Compound, Space group, Method, C11 [GPa], C12 [GPa], C13 [GPa], C22 [GPa], C23 [GPa], C33 [GPa]
HfZr₂Pd₄As₄ (hafnium zirconium palladium arsenide), Pm, DFT (r2SCAN), 175, 101, 88.8, 202, 111, 242
Ca-La-Zn compound CaLa₃Zn₂, Pmc2₁, DFT (r2SCAN), 60.2, 23.9, 24.1, 55.0, 26.6, 39.8